First-principles data

Crystal	Space group	Case	Functional	Remark	Result
the reaction SiCl* + H* → HCl* + Si* on Co(0001)	-	-	harmonic transition-state theory on rev-vdW-DF2	this method missed its lab check on barriers; the path's real top is probably higher; only an estimate, as no saddle converged	log10 of the forward rate coefficient in s⁻¹ per surface site at 200 °C, for unit coverages of the reactants -6.6; log10 of the forward rate coefficient in s⁻¹ per surface site at 300 °C, for unit coverages of the reactants -3.0; log10 of the forward rate coefficient in s⁻¹ per surface site at 400 °C, for unit coverages of the reactants -0.4; log10 of the reverse rate coefficient in s⁻¹ per surface site at 300 °C, for unit coverages of the reacting species 10.6
amorphous Ga-Zn-O with Ga:Zn = 1:5	-	Zn atom (bonded to 4 O at 1.87 to 2.12 Å), pristine, quenched model 7	HSE06 on r2SCAN geometries	such values missed their lab check; a learned potential made the glass	QCC C_Q for Zn-67 25.7 MHz
Si(110) surface with all other surface sites capped by H	-	reaction F* + H* → HF(g) (recombinative desorption) at two top atoms that face each other across a trough (Si-F and Si-H), 1.25 nm² supercell	rev-vdW-DF2//r2SCAN+rVV10	r2SCAN+rVV10 missed its lab check on barriers; a spin crossing wasn't calculated; no saddle was found	activation energy 3.22 eV; overall barrier height, largest energy difference between any state and a later, higher one, counting desorption 3.22 eV
substitutional W on the Hf site near the interface of amorphous HfO2 on monolayer WSe2	-	5.9 Å into the amorphous HfO2 from interface 1, at a site bonded to 7 O, Fermi level at the VBM of monolayer WSe2, against bcc W and hcp Hf	r2SCAN+rVV10	one site in one model; not checked against measurements	ΔH_f (q = +2) 5.99 eV; ΔH_f (q = +1) 6.16 eV; ΔH_f (q = 0) 6.57 eV
4H-SiC	P63mc	Fe_Si defect, 4H, Si(h) site, charge state +2, 2 unpaired electrons, free-carrier scattering neglected, defect concentration 1×10²⁰ cm⁻³	HSE06 (partly with r2SCAN force constants) + T-matrix and Boltzmann transport	the same calculation in r2SCAN missed its lab check on dopants that give free carriers; leaves out scattering by the defect's spin or reorientation; from a small supercell, whose images affect the defect strongly	average inverse relaxation time for phonon-defect scattering at 2 THz (mass term only) 0.076 ns⁻¹; average inverse relaxation time for phonon-defect scattering at 3 THz (mass term only) 0.44 ns⁻¹; average inverse relaxation time for phonon-defect scattering at 4 THz (mass term only) 1.8 ns⁻¹; average inverse relaxation time for phonon-defect scattering at 6 THz (mass term only) 22 ns⁻¹; average inverse relaxation time for phonon-defect scattering at 8 THz (mass term only) 99 ns⁻¹; average inverse relaxation time for phonon-defect scattering at 12 THz (mass term only) 46 ns⁻¹
hydroxylated wurtzite ZnO(0001) (5.6 bridging OH/nm²)	-	surface O atom (bonded to Zn, and to Si of the adsorbate; accepting an H bond from O; 0.6 Å above the adsorbate-free surface's top heavy atom) beside reacted trisilylamine (split into H8NSi3 (on O and Zn) and H (on Zn)), surface concentration Γ = 0.92 nm⁻²	r2SCAN ΔSCF on r2SCAN+rVV10 geometries	its lab check passed, but had no case like this; the slab has an unscreened polarization field; other products may be lower	final-state term of ΔE_B(O 1s) relative to the substrate peak 0.89 eV
InP	-	Sn_In-V_P complex, charge +1, spin 1/2, about Cs symmetry, nucleus: Sn with 3 P at 2.61 Å, part of the defect, 3.85 Å from the atom with the most spin	DD-PBE0 on HSE06 geometries	this charge is never the stable one; the isotropic part lacks core polarization	isotropic component of the tin-119 hyperfine tensor -4850 MHz; axial component b of the tin-119 hyperfine tensor (A∥ = A_iso + 2b) -41.6 MHz
surface reaction SiH3Cl* → SiH2Cl* + H* over CoSi(100) (Co/Si termination) at an iPr-amd coverage of 1.3 per nm²	-	1.56 nm² cell, iPr-amd: N,N'-diisopropylacetamidinate	rev-vdW-DF2	this method missed its lab check on clean surfaces' barriers; the clean surface's value is doubtful; the clean surface's cell may differ in width	E_TS(covered) − E_TS(clean), both relative to the gas phase -0.16 eV
a 6-atom Nb cluster on α-cristobalite SiO2(101) with 2.4 OSiMe3 and 2.4 OH per nm²	-	lowest form found, unreacted with the surface	r2SCAN+rVV10	this method missed its lab check; an atom lies within the surface; may include a change of the surface itself; rests on an intact structure that is metastable against reacting with the surface	island binding energy per atom with respect to well-separated adatoms (> 0 if bound) 3.04 eV
gaseous Si(O)MeCl	-	name: chloro(methyl)oxosilicon	binary-encounter-Bethe (BEB) theory on G0W0 levels//ωB97X-D3(BJ)	not checked against measurements	total electron-impact ionization cross section Q_ion(100 eV) 10.5 Å²; total electron-impact ionization cross section Q_ion(200 eV) 8.31 Å²; total electron-impact ionization cross section Q_ion(500 eV) 4.87 Å²; total electron-impact ionization cross section Q_ion(1000 eV) 2.95 Å²
HF-mediated Si–N bond cleavage in the Si(OH)3-NH2 cluster model of SiN_x in water	-	associative pathway, 6 additional explicit waters, etchant concentration 1 mol/L	ωB97M-V/C-PCM//B3LYP-D4	this method missed its lab check	relative Gibbs energy of the pre-reactive complex (25 °C, separated reactants as zero) -8.6 kJ/mol; Gibbs free energy change at 25 °C from the separated reactants to transition state 1 (Si-F bond-forming step) 23.2 kJ/mol; ΔG of the adduct intermediate with respect to the separate reactants at 25 °C -41.7 kJ/mol; G_rel of transition state 2 (H transfer and Si–N bond rupture, 25 °C, zero at the isolated reactants) -22.1 kJ/mol; Gibbs free energy of the product complex relative to the separated reactants at 25 °C -49.7 kJ/mol
amorphous mixed oxide of indium, gallium and zinc in the atomic proportions 3:1:1	-	Ga atom (with a share of the trapped electrons; neighbours O at 1.87, 1.87 and 1.93 Å; nearest metal In at 2.65 Å; 3.41 Å from the defect) at interstitial H (charge -1; as a hydroxyl; nearest metals Ga at 2.4 Å, In at 2.5 Å, In at 2.6 Å, Ga at 2.9 Å and In at 3.1 Å)	DFT-r2SCAN	such values missed their lab check; a learned potential made the glass; it may ionize in a larger cell; metals trap two of the electrons, and in HSE06 such forms are almost never as stable as charge +1; includes a lasting rearrangement of the glass; the sign means little, as η is near 1	C_Q(⁷¹Ga) 13.6 MHz; η_Q 0.70
amorphous mixed oxide of indium, gallium and zinc in the atomic proportions 10:1:1	-	In atom (bonded to 5 O; 3.47 Å from the defect) at interstitial H (charge -1; as H on metal; nearest metals In at 1.7 Å, In at 2.0 Å, In at 3.1 Å, In at 3.5 Å and Ga at 3.7 Å)	DFT-r2SCAN	such values missed their lab check, which had only other elements; a learned potential made the glass; usually not the lowest form at this charge	¹¹⁵In C_Q 301 MHz; η_Q 0.44
reaction Ru(CH2CHCHCH2)(PhEt)* → Ru(cyclo[C(CHCH3)CHCHCHCHCH])(CH2CHCHCH2)* + H* on Ru(0001) precovered with 7.5 O per nm²	-	1.59 nm² cell, PhEt: ethylbenzene	r2SCAN+rVV10//rev-vdW-DF2	the same calculation in rev-vdW-DF2 missed its lab check on clean surfaces' barriers	TS energy vs. gas-phase reactant -2.51 eV; E_TS(covered) − E_TS(clean), both relative to the gas phase 0.93 eV
substitutional Cl at the O site in a-InGaZnO with In:Ga:Zn = 1:1:2	-	site mean	DFT-HSE06	a learned potential made the glass; not checked against measurements; some of its traps are shallow in r2SCAN, and may ionise in a larger cell	(-/+) CTL below the CBM -0.92 eV
GaP	-	Mg_Ga-V_P complex, ground-state configuration in each charge state	DFT-HSE06	not checked against measurements	lowest eigenvalue of the elastic dipole tensor in charge state 0 (positive for lattice expansion) -5.5 eV; intermediate principal elastic dipole component, charge 0 (sign convention: positive = expansive) -4.6 eV; elastic dipole tensor, max. principal value (q = 0, > 0 for expansion) -0.4 eV